Computed values

Fe3Co2 in P4/mmm, tetragonal by r2SCAN → density of states within about 0.2 eV of the Fermi level 0.338 states/eV per atom, spin polarisation near the Fermi level -21.64 %, largest spin moment on one atom 3.078 μB
Ca4AuSnN2 in Amm2, orthorhombic by BEEF-vdW → density of states within about 0.2 eV of the Fermi level 0.259 states/eV per atom
NbVMo2 in Fm-3m, (110) surface, 8.8 Å film by PBEsol → density of states within about 0.2 eV of the Fermi level 0.973 states/eV per atom
Ta4GaB in P4/mcc, (101) surface, 9.6 Å film by SOGGA → density of states within about 0.2 eV of the Fermi level 0.716 states/eV per atom
BaCoSi2 in Pmmn, (100) surface, 9.7 Å film by PBEsol → density of states within about 0.2 eV of the Fermi level 0.813 states/eV per atom
Ba3Ag2Sn2 in C2/m, (010) surface, 4.9 Å film by r2SCAN+SOC → density of states within about 0.2 eV of the Fermi level 0.782 states/eV per atom
WMoGe4 in P4/mmm by HSEsol → density of states within about 0.2 eV of the Fermi level 0.101 states/eV per atom
TaVMo, (100) film, about 8 Å thick (on the ordered crystal's own axes) by rMS-RPBEl → density of states within about 0.2 eV of the Fermi level 0.860 states/eV per atom
Hf2CSb in P63/mmc by r2SCAN → density of states within about 0.2 eV of the Fermi level 0.442 states/eV per atom
Bi3S4 in R-3m, rhombohedral, sheet, 2 layers by rVV10 → density of states within about 0.2 eV of the Fermi level 0.337 states/eV per atom
Ni5SnAs2, (001) film, about 11 Å thick (on the ordered crystal's own axes) by r2SCAN → density of states within about 0.2 eV of the Fermi level 0.605 states/eV per atom
PbS2, (010) film, about 10 Å thick, with Mn for the outermost Pb by rMS-RPBEl → density of states within about 0.2 eV of the Fermi level 0.094 states/eV per atom, spin polarisation near the Fermi level -9.71 %, largest spin moment on one atom 4.450 μB
CsAgBiCl6 in C2, monoclinic, (1 0 0) surface plane, 3.6 Å film by r2SCAN+rVV10 (remark: doubtful: the average over energy may be far from the value at the Fermi level itself, and can even change the other way) → density of states within about 0.2 eV of the Fermi level 0.626 states/eV per atom
Ir2Co2NiAl5, (110) film, about 8 Å thick ({101} on the underlying tetragonal axes), with Ag for the outermost Al by PBEsol → density of states within about 0.2 eV of the Fermi level 0.562 states/eV per atom, spin polarisation near the Fermi level -16.51 %, largest spin moment on one atom 1.143 μB
Mg5In2Sn2 in C2/m, monoclinic by SOGGA → density of states within about 0.2 eV of the Fermi level 0.407 states/eV per atom
W3B2 in P4/mbm, tetragonal, (1 0 1) surface plane, 9.7 Å film by optPBE-vdW → density of states within about 0.2 eV of the Fermi level 0.582 states/eV per atom
FeCN2 in P63/mmc, (11-20) surface, 7.6 Å film by r2SCAN (remark: not the ground state; doubtful: the run may have ended in a false, metastable or unconverged electronic or spin state) → density of states within about 0.2 eV of the Fermi level 0.197 states/eV per atom, spin polarisation near the Fermi level -100 %
Ti2TaW2Mo4 in C2/m, monoclinic by PBEsol → density of states within about 0.2 eV of the Fermi level 0.721 states/eV per atom
LaPdIn4 in Cmcm, orthorhombic, (1 1 0) surface plane, 4.4 Å film by PBEsol → density of states within about 0.2 eV of the Fermi level 0.702 states/eV per atom
Mg2Ti4CN in P-3m1, (11-20) surface, 6.1 Å film by HSE06 → density of states within about 0.2 eV of the Fermi level 0.564 states/eV per atom
SrIrSi in P4/nmm, tetragonal, (1 0 0) surface plane, 12.2 Å film by HSE06 → density of states within about 0.2 eV of the Fermi level 0.543 states/eV per atom
RhNi3, (100) film, about 8 Å thick ({0001} on the underlying hexagonal axes), with Fe for the outermost Ni by PBEsol → density of states within about 0.2 eV of the Fermi level 1.200 states/eV per atom, spin polarisation near the Fermi level -21.84 %, largest spin moment on one atom 2.755 μB
YSc2CuAl3Ge2 in Amm2, orthorhombic, (0 1 0) surface plane, 11.8 Å film by vdW-DF → density of states within about 0.2 eV of the Fermi level 0.480 states/eV per atom
W4Ir5Zn in P4/mmm, tetragonal, (1 1 0) surface plane, 7.8 Å film by r2SCAN → density of states within about 0.2 eV of the Fermi level 0.781 states/eV per atom